First-principles data

amorphous InGaZnO4 cooled from the melt at 270 K/ps, O atom (bonded to 2 In and 1 Zn; to 2 In and 2 Zn without the defect; 3.19 Å from the defect) at interstitial H (charge -1; as H on metal; nearest metals Zn at 1.6 Å, In at 1.8 Å, Zn at 3.0 Å, Ga at 3.2 Å and In at 3.3 Å) by r²SCAN (remark: such values missed their lab check; a learned potential made the glass; usually not the lowest form at this charge; includes a lasting rearrangement of the glass) => oxygen-17 quadrupolar coupling C_Q 4.18 MHz, EFG asymmetry parameter η 0.68